otherwise hydrogen-terminated Si(110) surface, band of the Si-H stretch of SiH bonded to three Si (2 modes per cell) at the reacting site before the step Si2H5* → SiH* + SiH4(g) (at two bonded surface atoms (Si-Si2H5 and Si-H)), lateral cell size 1.3 nm² by PBEsol (remark: not checked against measurements) → IR intensity per cell with the field normal to the surface 12 km/mol